VTiMnS4 in Cm, no. 8 / N12 / density of states within about 0.2 eV of the Fermi level: 0.478 states/eV per atom / spin polarisation near the Fermi level: -11.55 % / largest spin moment on one atom: 1.335 μB
H2V2O5 in C2/m, no. 12, -1.2% biaxial strain in the (001) plane / DFT (PBEsol) / density of states within about 0.2 eV of the Fermi level: 0.299 states/eV per atom / spin polarisation near the Fermi level: 79.39 % / largest spin moment on one atom: 0.967 μB / energy relative to the unstrained cell: 2.828 meV/atom / mean in-plane stress, positive in tension: -3.558 GPa
Cd5S3SeTe in R3m, no. 160, at 8 GPa / HSE06 hybrid DFT / density of states within about 0.2 eV of the Fermi level: 0.074 states/eV per atom
Co2ZrEr in Fm-3m, no. 225 / r2SCAN meta-GGA / density of states within about 0.2 eV of the Fermi level: 0.424 states/eV per atom / mean Fermi velocity: 5.267 10⁵ m/s / spin polarisation near the Fermi level: 35.24 % / largest spin moment on one atom: 2.685 μB
CdPtIr5La2 in Cm, no. 8 / DFT (PBEsol) / density of states within about 0.2 eV of the Fermi level: 0.899 states/eV per atom
SnPdAg in F-43m, no. 216, on the lattice of AgAuSn / DFT (PBEsol) / density of states within about 0.2 eV of the Fermi level: 0.463 states/eV per atom / mean Fermi velocity: 9.536 10⁵ m/s / shear modulus (Hill average): 8.40 GPa / Young's modulus (Hill average): 24.20 GPa / elastic constant C11: 76.49 GPa / elastic constant C12: 62.71 GPa
LuNdO2 in R-3m / rMS-RPBEl / density of states within about 0.2 eV of the Fermi level: 0.573 states/eV per atom / mean Fermi velocity: 2.973 10⁵ m/s / spin polarisation near the Fermi level: 53.80 % / largest spin moment on one atom: 3.149 μB
GaCoV2 in Immm, no. 71 / r2SCAN meta-GGA / density of states within about 0.2 eV of the Fermi level: 0.913 states/eV per atom / mean Fermi velocity: 2.558 10⁵ m/s
AuFeY2 in P4/mmm, no. 123, -0.75% biaxial strain in the (001) plane / r2SCAN meta-GGA (remark: doubtful) / density of states within about 0.2 eV of the Fermi level: 0.871 states/eV per atom / spin polarisation near the Fermi level: -24.97 % / largest spin moment on one atom: 2.647 μB / energy relative to the unstrained cell: 1.087 meV/atom / mean in-plane stress, positive in tension: -1.024 GPa
In3Hf5 in Cmmm, no. 65 / rVV10 / density of states within about 0.2 eV of the Fermi level: 0.704 states/eV per atom
LaRu2FeO6 in R3, -1.2% biaxial strain in the (0001) plane / DFT (PBEsol) / density of states within about 0.2 eV of the Fermi level: 0.521 states/eV per atom / spin polarisation near the Fermi level: 73.60 % / largest spin moment on one atom: 3.595 μB
Al2NiCo2 in R3m, no. 160 / DFT-LDA / density of states within about 0.2 eV of the Fermi level: 1.119 states/eV per atom / spin polarisation near the Fermi level: -57.40 % / largest spin moment on one atom: 0.903 μB
CoIrRe6 in P4/mmm, no. 123 / DFT (PBEsol) / density of states within about 0.2 eV of the Fermi level: 0.789 states/eV per atom
VPt3 in P63/mmc, spins ferromagnetic / r2SCAN meta-GGA / density of states within about 0.2 eV of the Fermi level: 0.880 states/eV per atom / spin polarisation near the Fermi level: 50.83 % / largest spin moment on one atom: 1.224 μB; vs experiment: VPt3 (phase not stated): ordered moment 1 μB (for V, 1.7 K, atomically ordered)
SnS3 in P4/nmm, no. 129 / OFR2 / density of states within about 0.2 eV of the Fermi level: 0.294 states/eV per atom
IrSrGe3 in I4mm, no. 107 / optB88-vdW / density of states within about 0.2 eV of the Fermi level: 0.335 states/eV per atom